First-principles data

4H-carborundum, F–P defect pair (F(C)–P(C)), ground-state configuration in each charge state
functional: r2SCAN
remark: not checked against measurements
lowest diagonal component of the elastic dipole tensor in its principal axes, for charge state +1 and a Fermi level at the valence band edge (positive if it swells the crystal): 6.4 eV
intermediate principal component of the defect elastic dipole in charge state +1, Fermi energy at the valence-band maximum, positive for a defect that expands the host: 26.4 eV
largest principal value of the elastic dipole tensor in charge state +1 with the Fermi level at the VBM (positive for lattice expansion): 39.5 eV

wurtzite aluminium nitride (space group P6_3mc, hexagonal), H in an interstitial position (H(i)), defects of charge +1 at 1×10²⁰ cm⁻³, no scattering by free electrons or holes, mean over crystal directions
functional: r2SCAN + T-matrix and Boltzmann transport
remark: this method missed its lab check on dopants that give free carriers; the defect's scattering is probably a little low; rough, as an atom is too loosely held to be harmonic
relative decrease in lattice thermal conductivity κ_L at 300 K: 61 %
additional thermal resistivity at 300 K: 4.5 m K/kW

gaseous TeF4, name: tellurium tetrafluoride
functional: ωB97M-V without VV10//ωB97X-D3(BJ)
remark: not checked against measurements
isotropic static electronic polarizability: 5.74 Å3

the gas-phase dissociative electron attachment e⁻ + CdMe2 → CdMe + CH3⁻
functional: r2SCAN-D4//ωB97X-D3(BJ)
remark: not checked against measurements
thermochemical threshold at 0 K: 2.56 eV

aqueous-phase oxidation of Ge(OH)3-SiH3 (a cluster representing SiGe) at the Ge-Si bond by the HO2⁻ ion, extra explicit H2O: 3, etchant: 1 mol/L, reaction type: multistep oxidation
functional: ωB97M-V/SMD//B3LYP-D4
remark: this method missed its lab check
electronic energy of the third intermediate relative to the separated reactants (with the bond broken and nothing in its place): -123.1 kJ/mol
electronic energy of the fourth transition state relative to the separated reactants (Si-O breaks and H transfer): -102.2 kJ/mol
electronic energy of the fourth intermediate relative to the separated reactants (with the bond broken and nothing in its place): -144.9 kJ/mol
electronic energy of the fifth transition state relative to the separated reactants (Ge-O forms, O-O breaks and 2 H transfers): -49.5 kJ/mol
electronic energy of the post-reaction complex with respect to the separated reactants: -520.8 kJ/mol

zinc blende indium(III) antimonide, Cr replacing In (Cr(In)), chemical potentials referenced to the elemental phases
functional: rev-vdW-DF2 with HSE06 band edges
remark: an unsure finite-size correction; not checked against measurements
formation energy for E_F in the middle of the band gap: 1.59 eV
ground-state defect charge for E_F − E_V = E_g/2: 0.00 e

the gas-phase reaction Pt(vtms)(CO)3 → Pt(vtms)(CO)2 + CO, vtms: vinyltrimethylsilane
functional: ωB97M(2)//PBE0-D3(BJ)
remark: not checked against measurements
enthalpy of bond dissociation at 298 K: 15.0 kJ/mol

glassy Ga2O3, O atom (bonded to 3 Ga; 3.11 Å from the defect) at an O vacancy holding two H (charge +2; as one H on metal and a hydroxyl; the missing O was bonded to 3 Ga; nearest metals Ga at 1.8 Å, Ga at 1.9 Å, Ga at 2.4 Å, Ga at 3.1 Å and Ga at 3.5 Å)
functional: LAK on r2SCAN geometries
remark: such values missed their lab check; a learned potential made the glass
¹⁷O C_Q: 5.94 MHz

amorphous Al2O3 with 7.2 F atoms/nm², surface F atom (bonded to Al; accepting an H bond from S; 0.3 Å above the adsorbate-free surface's top heavy atom) beside intact adsorbed H2S, surface concentration Γ = 0.90 nm⁻²
functional: HSE06 ΔSCF on r2SCAN+rVV10 geometries
remark: its lab check passed, but had no case like this; one small patch, and a learned potential made the glass; the surface is metastable, as it has a lower form; a bond of the surface opens
E_B(F 1s) (adsorbate-free surface E_vac = 0, calibrated to one experimental line): 691.31 eV

Hf2Si2O5N2 with an amorphous structure, reaction Si-O + H2O → Si-OH + H-O of one molecule with one Si-O bond, selected typical bond: 1.7 Å, target Si coordination: 3 O and 1 N, leaving O coordination: 2 Si and 1 Hf, angles to the bond at that O: 121°, 127°
functional: PBE0-D3(BJ) on r2SCAN+rVV10 geometries
remark: the same calculation in r2SCAN+rVV10 missed its lab check on reaction energies; a learned potential made the glass; other bonds change too; the search is unsure in glasses with a metal
ΔE_rxn (vs. free molecule + empty glass, negative = favourable): 0.68 eV

F in place of O at the head-to-tail 90° domain wall on (101) in tetragonal PbTiO3, charge +1, defect at (0.5, 0, 0.5) of the non-polar parent's cell, one defect per 89 Å² of wall
functional: r2SCAN+rVV10
shortest F bond length at the most stable site at the domain wall: 2.09 Å
Bader atomic charge of F in the minimum-energy configuration at the domain wall: -0.81 e
shortest fluorine bond in the energetically preferred domain: 2.09 Å
Bader charge on F in the energetically favored domain: -0.81 e

amorphous Ga-Zn oxide (Ga:Zn = 1:5), O vacancy (charge +1; the missing O was bonded to 2 Ga and 1 Zn; nearest metals Ga at 1.6 Å, Zn at 2.0 Å, Ga at 2.9 Å, Zn at 3.0 Å and Ga at 3.4 Å)
functional: HSE06 on r2SCAN geometries
remark: not checked against measurements; a learned potential made the glass; this form is never the stable one in HSE06
standard deviation of the full EPR spectrum due to In, Ga and H hyperfine splittings: 80.2 mT
rms EPR linewidth ΔB_rms (whole pattern, In, Ga and H hyperfine structure, top-contributing nucleus left out): 0.4 mT
spin participation number divided by the number of atoms in the cell (N ≈ 150): 0.037